Task: estimate the PBE0-D3(BJ) on r²SCAN+rVV10 geometries result for the reaction C=C + HBr → C(Br)-CH of one molecule with one C=C bond in hydrogen-containing amorphous carbon (36 at.% H, cell formula C96H54) (at one 1.34 Å bond picked for a low transition state, with the attacked C bonded to 3 C, and the double bond's other C to 1 H and 2 C at angles of 119° and 126° to the bond) (remark: barely checked against measurements; the glass is a bond-switching model; probably about 0.2 eV too low, to judge by coupled cluster on molecules).
Answer: saddle-point energy (isolated molecule + pristine glass taken as zero) 0.61 eV

Q: What does rev-vdW-DF2 on r²SCAN+rVV10 geometries give for the reaction Si-O + CH3OH → Si-OCH3 + H-O of one molecule with one Si-O bond in hydrogen-free a-SiOC containing 9 at.% carbon (Si42C10O64 cell) (for one 1.67 Å Si–O bond chosen for its low-energy transition state, attacked Si coordinated by 4 O, leaving O by 2 Si, Si–O–Si angle 133°) (remark: barely checked against measurements; the glass is a bond-switching model; probably about 0.2 eV too low, to judge by coupled cluster on molecules)?
A: The saddle-point energy (isolated molecule + pristine glass taken as zero) is -0.29 eV.